[perturbation theory (r²SCAN)] CdCaSeS (P3m1, no. 156): clamped-ion permittivity ε_∞ used for AMSET transport calculations = 5.2
[perturbation theory (r²SCAN)] BiZnO3 (R3): clamped-ion permittivity ε_∞ used for AMSET transport calculations = 6.5
[perturbation theory (r²SCAN)] Bi2S3 (Pnma): clamped-ion permittivity ε_∞ used for AMSET transport calculations = 11.9
[perturbation theory (r²SCAN)] MgNa2GeO4 (Pc, no. 7): clamped-ion permittivity ε_∞ used for AMSET transport calculations = 2.6
[perturbation theory (r²SCAN)] ZnK4F6 (R-3c, no. 167): clamped-ion permittivity ε_∞ used for AMSET transport calculations = 2.0
[perturbation theory (r²SCAN)] In4Ba3O9 (R32, no. 155): clamped-ion permittivity ε_∞ used for AMSET transport calculations = 4.3
[perturbation theory (r²SCAN)] In4Ba5Te4S7 (Imm2, no. 44): clamped-ion permittivity ε_∞ used for AMSET transport calculations = 5.8
[perturbation theory (r²SCAN)] In2TeSe4 (I4/m): clamped-ion permittivity ε_∞ used for AMSET transport calculations = 9.0
[perturbation theory (r²SCAN)] Zn2SrN2 (P-3m1, no. 164): clamped-ion permittivity ε_∞ used for AMSET transport calculations = 7.3
[perturbation theory (r²SCAN)] ordered ZnSiSb0.5As1.5 (C2, no. 5), temperature: 600, bands: hse06, carriers: holes, doping: 19: clamped-ion permittivity ε_∞ used for AMSET transport calculations = 12.1
[perturbation theory (r²SCAN)] InZn2LiS4 (I-42m, no. 121): clamped-ion permittivity ε_∞ used for AMSET transport calculations = 5.1
[perturbation theory (r²SCAN)] ordered Ga0.5Al0.5Sb (I-42d, no. 122), temperature: 900, bands: hse06, carriers: electrons, doping: 19: clamped-ion permittivity ε_∞ used for AMSET transport calculations = 12.3